Computed values

ordered Mg0.25Cd0.75Te (P3m1) was studied in DFT (LDA), where its computed band-gap energy equals 0.97 eV.
Within SevenNet-0 (machine-learned potential), GdCu5 (P6/mmm) (+2% strain applied along the [11-20] axis) is found to have an E_strained − E_unstrained of 1.643 meV per atom and an axial stress under uniaxial loading (tensile positive) of 1.730 GPa.